AgPdP2O7 (space group #5) / DFT (r2SCAN) / number of 4d electrons per silver atom in filled states 9.6 / normalized first moment of the occupied Ag 4d projected density of states about the VBM -2.34 eV / number of 4d electrons per palladium atom in filled states 8.3 / normalized first moment of the occupied Pd 4d projected density of states about the VBM -2.46 eV / number of 3p electrons per phosphorus atom in filled states 1.1 / normalized first moment of the occupied P 3p projected density of states about the VBM -6.52 eV